DFT results

compound	space group	case	functional	remark	min. optical phonon freq. at Γ (imag. as negative) [cm-1]
tetragonal BaTiO3	-	+1% biaxial strain in the (001) plane	rigid-ion Morse (force field)	doubtful	188.7
Bi2FeAlO6	R3	-	PET-OMat-S (machine-learned potential)	not the ground state	82.84
antiperovskite Ca3PbO	-	-	DFT-PBEsol	-	100.7
TlGa2As3	I-4m2	-	DFT (LDA)	-	39.09
Cd2SSe	P3m1	+1.5% biaxial strain in the (0001) plane	SevenNet-l3i5 (machine-learned potential)	-	39.34
BaCd2P2	P-3m1	-	DFT-PBEsol	-	68.34
CuAu-I ordered GaInAs2	P-4m2	+1% biaxial strain in the (001) plane, other dimensions held	PET-OMat-S (machine-learned potential)	-	55.75
In2AlAsSb2	P3m1	+2% biaxial strain in the (0001) plane	DFT-PBEsol	-	37.42
hcp Zn	P63/mmc	+2.25% biaxial strain in the (11-20) plane	SevenNet-l3i5 (machine-learned potential)	-	47.70
YLuAl2O6	P-3m1	-	MACE-MPA-0 (machine-learned potential)	-	95.71
α-Ti	P63/mmc	+1.5% uniaxial strain along [1-100]	DFT (LDA)	-	106.8
MgTl2C2	P-3m1	-	PET-OMat-S (machine-learned potential)	-	35.58